First-principles data

Formula & Symmetry & System & Functional & Remark & Result \\
\hline
InAl$_{2}$AsSb$_{2}$ & Imm2, no. 44 & Ga atom occupying an Al lattice site (GaAl), 1 in 18 & r2SCAN & - & lattice constant a 4.351 Å; lattice constant b 12.97 Å; lattice constant c 6.147 Å; mean distance from the doped site to its 4 nearest neighbours 2.611 Å; change in volume per atom -0.048 % \\
NaAlP$_{2}$S$_{6}$ & Fdd2, no. 43 & Br atom occupying a S lattice site (BrS) (site 2 of 3), 1 in 24 & HSE06 & - & calculated widest gap near the Fermi level 1.346 eV; calculated gap between filled and empty levels 1.346 eV; net spin moment of the cell 1 μB; largest spin moment on one atom 0.230 μB \\
Rb2ZrBr6 & I4/m & neutral Br vacancy (5-fold site), 36-atom cell & r2SCAN & - & net spin moment of the cell 1 μB; largest spin moment on one atom 0.341 μB \\
Sr$_{3}$NbFe$_{2}$O$_{9}$ & P$\bar{3}$m1, no. 164 & neutral vacancy on the Sr sublattice (VSr) (site 1 of 2), 45-atom cell & PBEsol & - & density of states within about 0.4 eV of the Fermi level 0.252 states/eV per atom; spin polarisation near the Fermi level -20.91 %; net spin moment of the cell 20.39 μB; largest spin moment on one atom 2.708 μB \\
CaLaPd$_{5}$P$_{2}$ & P4/mmm, no. 123 & Sr atom occupying a La lattice site (SrLa), 1 in 4 & r2SCAN+SOC & doubtful: it includes the strain energy of another functional's geometry & substitution energy 0.85 eV \\
V$_{2}$AuS$_{4}$ & Imm2, no. 44 & - & r2SCAN-L & - & calculated band gap 0.00 eV \\
monoclinic HfMo$_{2}$O$_{8}$ & C2/c, no. 15 & - & HISS & - & calculated widest gap near the Fermi level 5.158 eV; calculated gap between filled and empty levels 5.158 eV \\
VOBr2 & Immm & sheet, 3 layers & r2SCAN+D3(BJ) & - & largest spin moment on one atom 0.907 μB \\
GaAl$_{7}$N$_{8}$ & Amm2, no. 38 & neutral vacancy on the Al sublattice (VAl) (site 1 of 5), 48-atom cell & r2SCAN & - & mean outward shift of the defect site's first shell of neighbours 0.138 Å; largest shift of a host atom 0.327 Å \\
Ti4GaC2S & P-6m2 & (11-20) surface, 6.2 Å film & r2SCAN+D3(BJ)-ATM & - & work function 3.45 eV \\
kermesite (Sb$_{2}$OS$_{2}$) & - & atomically thin sheet, 2 layers & r2SCAN+D3(BJ) & - & hole mass (harmonic mean over directions) 1.787 m_e \\
anticotunnite Mg$_{2}$Si & - & - & r2SCAN+SOC & - & density of states within about 0.4 eV of the Fermi level 0.161 states/eV per atom \\
TeSe$_{2}$ & C2, no. 5 & neutral vacancy on the Se sublattice (VSe), 24-atom cell & r2SCAN+rVV10 & - & calculated widest gap near the Fermi level 0.579 eV; calculated gap between filled and empty levels 0.579 eV \\
Mg$_{3}$La$_{3}$AuIn$_{2}$ & P31m, no. 157 & neutral vacancy on the In sublattice (VIn), 27-atom cell, from the pure elements & r2SCAN & - & formation energy 2.03 eV \\
SrCdAsI & R-3m & sheet, 1 layer & optB88-vdW & - & ionization potential 5.70 eV \\
TiNi$_{6}$Al & P4/mmm, no. 123 & - & r2SCAN+rVV10 & - & density of states within about 0.4 eV of the Fermi level 0.720 states/eV per atom \\
Ga$_{5}$AlP$_{4}$As$_{2}$ (010) surface & Cm, no. 8 & 5.8 Å film & LDA & - & calculated smallest direct gap 0.560 eV \\
TiPtCu$_{4}$ & F$\bar{4}$3m, no. 216 & - & r2SCAN-L & - & density of states within about 0.4 eV of the Fermi level 0.498 states/eV per atom \\
LaPd4Sn2 & P42/mnm & (001) surface, 10.6 Å film & HSE06 & - & density of states within about 0.2 eV of the Fermi level 0.604 states/eV per atom \\
Ba$_{5}$Ca (10$\bar{1}$0) surface & P$\bar{6}$2m, no. 189 & 19.1 Å film & r2SCAN+SOC & doubtful: the cells may differ in a second way, such as a distortion that only some of them made, so their differences needn't come from the stated change & surface energy 0.36 J/m² \\
Rh3BSn & P4/mbm & (101) surface, 10.2 Å film & HSE06 & doubtful: it includes the strain energy of another functional's geometry & surface energy 2.10 J/m² \\
Cd$_{4}$Hg$_{3}$SeTe$_{6}$ & P1, no. 1 & neutral vacancy on the Te sublattice (VTe) (site 1 of 6), 28-atom cell & HSE06 & - & calculated widest gap near the Fermi level 1.105 eV; calculated gap between filled and empty levels 1.105 eV \\
K5Li3O4 & P-43m & - & HSE06 & - & formation energy -0.97 eV per atom \\
Fe7InCN & F-43m & - & PBEsol & - & net magnetic moment 1.02 μB per atom \\
Ta$_{2}$CrS$_{5}$Se & Cm, no. 8 & atomically thin sheet, 1 layer & r2SCAN+D3(BJ) & - & formation energy -1.00 eV per atom \\
In$_{4}$Ga$_{3}$Sb$_{7}$ & Cm, no. 8 & - & r2SCAN & - & lattice constant a 7.816 Å; lattice constant b 4.512 Å; lattice constant c 25.94 Å \\
Ti3TaMo8 & Immm & (001) surface, 9.5 Å film & HSE06 & - & density of states within about 0.2 eV of the Fermi level 0.725 states/eV per atom \\
Pd2Ge3 & Pnma & (001) surface, 12.6 Å film & PET-OMat-S (machine-learned potential) & - & surface energy 0.86 J/m² \\
MgSc2B6 & P6/mmm & (10-10) surface, 14.0 Å film & HSE06 & doubtful: it includes the strain energy of another functional's geometry & surface energy 3.12 J/m² \\
CdZnS$_{2}$ (010) surface & Pmc2$_{1}$, no. 26 & 13.8 Å film & HSE06 & - & mean distance to the nearest neighbour 2.386 Å; distance between the film's outermost nuclei 11.76 Å; shortest distance between two atoms 2.346 Å \\
MgPd$_{5}$Ag$_{4}$ (110) surface & P4/mmm, no. 123 & 8.9 Å film & HSE06 & - & work function 4.53 eV \\
In$_{4}$Al$_{4}$Se$_{3}$S$_{5}$ & Pm, no. 6 & - & HSE06 & doubtful: it includes the strain energy of another functional's geometry & formation energy -0.77 eV per atom \\